compound, space group, experiment, functional, bulk modulus B [GPa]
B5 P4 Sb1, Imm2, -, GFN1-xTB (tight binding), 153
ordered Si0.125Ge0.875, P3m1, -, PBEsol, 71
zinc-blende AlAs, F-43m, bulk modulus = 77 GPa (zincblende), PBE+D3(BJ), 72
B1 Sb1, F-43m, -, r2SCAN, 105
Tl2Ga2Se3Te, P3m1, -, SevenNet-0+D3(BJ) (machine-learned potential), 26
Si, Ia-3, "bulk modulus = 117 GPa (Si-III (bc8), pressure derivative fixed at 5, compression)", GFN1-xTB (tight binding), 73
C2 Hf2 N3 Nb3, Imm2, -, MACE-MPA-0 (machine-learned potential), 290
zinc blende GaAs, F-43m, bulk modulus = 76.9 GPa, PBE+D3, 65
Mg3 P2, P-3m1, -, SevenNet-0 (machine-learned potential), 67
Au7 Pd1, Fm-3m, -, LDA, 194
α-NaOH, Cmcm, -, AM05, 23
Al1 Ga1 In2 Sb4, P3m1, -, PBEsol, 45
rock salt GaN, -, "bulk modulus = 208 GPa (NaCl type, bulk material, high-pressure phase, high-pressure X-ray diffraction)", PBE, 208
CSi9, I-4, -, GFN1-xTB (tight binding), 104
layered hexagonal AlN, P63/mmc, AlN (P63mc): bulk modulus = 201 GPa, PET-OMat-S (machine-learned potential), 200
Cu2 S1, Pn-3m, -, r2SCAN, 72